Simulation summary

Task: estimate the r2SCAN result for Ge2Pd8S [C2/m, no. 12].
Answer: average Bader volume of Pd 15.8 Å^3, average Bader volume of Ge 12.3 Å^3 and average Bader volume of S 14.3 Å^3

Task: estimate the r2SCAN+U result for MnO6SbSr2 [I4/m, no. 87].
Answer: conduction-band effective mass parallel to the ab plane 1.6 m0 and me* along c 0.65 m0

Q: What does r2SCAN give for GaInSrZn2 [Imm2, no. 44]?
A: The G-modulus is 36.0 GPa, the Young's modulus is 88.9 GPa, the Poisson coefficient is 0.23, the calculated density is 6.12 g/cc, the inverse volume compressibility is 55.2 GPa and the universal anisotropic index is 0.25.

Q: What does r2SCAN shifted to the HSE06 gap give for BaH6Si [R-3m, no. 166]?
A: The photon energy hν at the 1 per micron onset of direct absorption is 4.18 eV, the calculated energy difference ΔE (absorption onset minus band gap) is 1.45 eV, the photon energy hν at the 10 per micron onset of direct absorption is 4.83 eV, the direct absorption coefficient at 589 nm is 0.00 per μm and the η_max of an ideal 0.5 μm thick solar cell (direct transitions only) is 0.0 %.

Task: estimate the r2SCAN+rVV10 result for Hf2Te4Ti [C2/m, no. 12].
Answer: Hf 5d electron count per atom (filled states) 3.1, occupied Hf 5d band center relative to the Fermi level -2.87 eV, Ti 3d electron count per atom (filled states) 3.0, occupied Ti 3d band center relative to the Fermi level -1.61 eV, Te 5s electron count per atom (filled states) 1.7 and occupied Te 5s band center relative to the Fermi level -12.07 eV

Task: estimate the r2SCAN+U result for CaCe(CO3)2F [C2/c].
Answer: O 2p electron count per atom (filled states) 4.8, centre of gravity of the occupied O 2p states with respect to the top of the valence band -5.14 eV, F 2p electron count per atom (filled states) 5.5 and centre of gravity of the occupied F 2p states with respect to the top of the valence band -5.87 eV

Task: estimate the r2SCAN result for ordered Zr0.5Ti0.5Ni [Amm2, no. 38].
Answer: D(EF) 0.55 per eV per atom

Q: What does HSE06 give for GdPS2Se2 [P-1, no. 2]?
A: The calculated energy band gap is 2.6 eV.